We ran r²SCAN on the (0001) surface of YCu8 (R-3m) and found that its surface energy per unit area is 1.36 J m⁻².
We ran r²SCAN on a (11-20) slab of rhombohedral bismuth ferrite and found that its surface energy per unit area is 1.08 J m⁻².
When the (010) surface of CoPtP (Pmn21) (no spin) is calculated with r²SCAN, the surface energy per unit area is 1.51 J m⁻².
We ran r²SCAN on the (100) surface of ZrFeCo (Imma) and found that its surface energy per unit area is 2.52 J m⁻².
When a (2-1-11) slab of Ni-Pt compound Ni<sub>2</sub>Pt<sub>7</sub> (P-31m) is calculated with r²SCAN, the surface energy per unit area is 1.76 J m⁻².
We ran r²SCAN on a (211) slab of Ba<sub>16</sub>CuHf<sub>3</sub>O<sub>24</sub> (barium copper hafnium oxide) (P-1) and found that its surface energy per unit area is 0.75 J m⁻².
When a (10-1) slab of BeGeSi<sub>29</sub>N<sub>40</sub> (Pm) is calculated with r²SCAN (remark: may be polar), the surface energy per unit area is 2.57 J m⁻².
We ran r²SCAN on a (103) slab of Co-Be-Ga compound Co<sub>5</sub>BeGa<sub>4</sub> (P4/mmm) and found that its surface energy per unit area is 1.84 J m⁻².